Computed values

At the r2SCAN+rVV10 level, rhombohedral S2 Te1 Y4 [No. 166] shows a crystallographic density D$_x$ of 5.11 g/cm3, an E$_{compound}$ − E$_{competing}$ phases of 39 meV per atom, a cohesive energy (E$_{coh}$) of 5.47 eV atom⁻¹ and a density of states at the Fermi energy of 0.33 per eV per atom.
At the r2SCAN+rVV10 level, monoclinic Ga1 Pr3 Te2 [No. 12] (remark: 4f moments left out) shows a net magnetization of 0.00 μB per atom.
At the Boltzmann equation in r2SCAN level, ZrCuSiAs-type LaZnAsO [P4/nmm] shows an off-diagonal fraction κ$_{OD}$/κ$_L$ at room temperature (BTE, r2SCAN) of 2.51 %, a max/min LTC anisotropy at room temperature (DFT-r2SCAN + BTE) of 2.45, a smallest principal value of the lattice thermal conductivity tensor at room temperature from the Boltzmann transport equation with r²SCAN of 3.12 W m⁻¹ K⁻¹, a mean fractional phonon linewidth at room temperature from r²SCAN Boltzmann transport calculations of 1.96 % and an average lattice thermal conductivity at room temperature (r2SCAN) of 6.1 W m⁻¹ K⁻¹.
At the r2SCAN meta-GGA level, Ge5Te6 [C2/c] shows a net magnetization of 0.00 μB per atom.
At the HSE06 hybrid DFT level, monoclinic B1 Ga3 N4 [No. 8] shows an assured hole density-of-states effective mass (HSE06) of 1.07 m_0.
According to HSE06 hybrid DFT, cubic Se4 Ta1 Tl3 [No. 217] has a computed E$_g$^dir of 2.78 eV.
At the r2SCAN meta-GGA level, the (010) surface of CdAl4P4Se [Cm] shows an IP of 5.85 eV.
According to r2SCAN meta-GGA, the cubic Ca3 Ni4 Si4(110) surface [No. 217] (spin polarisation off) has a surface formation energy of 1.30 J/m2.
According to r2SCAN meta-GGA, rhombohedral N2 Y1 Zr1 [No. 166] has a volume of 13.2 Å³/atom.
At the r2SCAN meta-GGA level, cubic perovskite ScRh$_3$B shows a G of 104 GPa and a Young's modulus of 269 GPa.
At the r2SCAN meta-GGA level, cubic Ba3 Nb4 O12 [No. 229] shows a difference in reflectivity between polarization directions at a wavelength of 633 nm of 0 points and a redness minus yellowness (a* − b*) of 17.4.
According to time-dependent r2SCAN, orthorhombic Fe1 Li1 O4 Si1 [No. 33] has a position of the main maximum of −Im(1/ε) in TD-DFT of 20.7 eV.
According to AMSET without the carriers' screening of phonons (r2SCAN's bands fitted to HSE06's, with spin-orbit coupling), LiGaTeS [Pna21] (temperature: 600, bands: hse06, carriers: electrons, doping: 19) has an electron mobility at 600 K (AMSET) of 6 cm²/(V s), an AMSET electron mobility along the second-best axis at 600 K of 6 cm²/(V s), a relative contribution of polar optical phonons to electron scattering in the pure crystal at 600 K of 90 %, an intrinsic electron–polar-phonon scattering rate at 600 K of 256.4 per ps, an AMSET carrier mobility at an n-type doping level of 10¹⁹ cm⁻³ and T = 600 K of 5 cm²/(V s) and an electrical conductivity σ calculated with AMSET for 10¹⁹ cm⁻³ electron doping at 600 K of 7 S/cm.
According to r2SCAN meta-GGA, orthorhombic Mo5 Nb7 [No. 65] has a crystallographic density D$_x$ of 9.26 g/cm3, an E$_{compound}$ − E$_{competing}$ phases of 39 meV per atom, a cohesive energy (E$_{coh}$) of 6.18 eV atom⁻¹ and a density of states at the Fermi energy of 0.70 per eV per atom.
According to r2SCAN meta-GGA, NbNiAs2 [Pnma] has a current spin polarisation (positive for majority spin) of 0.00 %, a smallest unscreened plasma frequency for any polarisation direction of 2.36 eV, a max. eigenvalue of the ω$_p$ tensor of 2.87 eV, a product of bulk resistivity and electron mean free path of 25.0 10⁻¹⁶ Ω m², a best-axis resistivity scaling figure of merit ρ$_0$ × λ of 21.9 10⁻¹⁶ Ω m² and a (ρλ)_max (worst axis) of 30.7 10⁻¹⁶ Ω m².
According to r2SCAN, with independent particles, rhombohedral Gd4 S3 Si1 [No. 166] has an extinction coefficient k of the film at 193 nm of 1.55 and a n$_{film}$(193 nm) of 2.15.
At the r2SCANh, of the electrons alone, at long wavelengths level, monoclinic Hg1 Se3 Zn2 [No. 9] shows a n$_{max}$ − n$_{min}$ of 0.031 and a refraction index of 2.684.
At the r2SCAN meta-GGA level, the hexagonal Ga1 Sb3 Zr5(10-10) surface [No. 193] shows a work function of 4.14 eV.
According to Eliashberg theory (on r2SCAN's linear response, with PBEsol's spin-orbit correction), rhombohedral Au4 Mg1 Sc3 [No. 166] has a λ × mean-squared phonon energy from r2SCAN (SOC correction included, if any) of 72 meV² and a logarithmic moment ω$_{log}$ of the Eliashberg spectral function at the r2SCAN level, after any spin-orbit correction of 6.4 meV.
At the r2SCAN meta-GGA level, Ho5SiSe5 [C2/m] shows a G of 46 GPa and a Young's modulus of 112 GPa.
At the Boltzmann equation in r2SCAN level, FeB2 [Pnma] shows an off-diagonal fraction κ$_{OD}$/κ$_L$ at room temperature (BTE, r2SCAN) of 0.00 %, a max/min LTC anisotropy at room temperature (DFT-r2SCAN + BTE) of 1.13, a smallest principal value of the lattice thermal conductivity tensor at room temperature from the Boltzmann transport equation with r²SCAN of 50.54 W m⁻¹ K⁻¹, a mean fractional phonon linewidth at room temperature from r²SCAN Boltzmann transport calculations of 0.40 % and an average lattice thermal conductivity at room temperature (r2SCAN) of 53.05 W m⁻¹ K⁻¹.
At the r2SCAN meta-GGA level, Sc3GeN2 [P63/mmc] shows a r2SCAN resistivity of a square wire of width 8 nm at room temperature, including any spin-orbit correction of 40.7 μΩ cm, a Drude momentum relaxation time of electrons at room temperature in r2SCAN, with any spin-orbit coupling correction included of 11.1 fs, a phonon-limited resistivity at 77 K from the Ziman formula (r2SCAN, including any spin-orbit correction) of 6.84 μΩ cm, a plasma frequency (r2SCAN, with any SOC correction) of 3.64 eV, a temperature coefficient of the phonon-limited resistivity at room temperature (r2SCAN, with any spin-orbit correction) of 0.356 % per K and a resistivity anisotropy ρ$_{max}$/ρ$_{min}$ of 9.51.
At the r2SCAN meta-GGA level, CrBO3 [R-3c] shows a crystallographic density D$_x$ of 4.26 g/cm3, an E$_{compound}$ − E$_{competing}$ phases of -35 meV per atom and a cohesive energy (E$_{coh}$) of 6.16 eV atom⁻¹.
According to r2SCAN with the coupling to phonons, trigonal Cl3 La4 P2 [No. 164] has a r2SCAN electronic specific heat coefficient γ, including any spin-orbit correction of 16.11 mJ/(mol K²).